Formula & Space group & Case & Theory & Remark & Work function Φ [eV] \\
\hline
Cu & Fm-3m & (11 9 -1) surface, unreconstructed, vicinal to (110) & RPBE on rescaled PBEsol geometries & not checked against measurements & 4.18 \\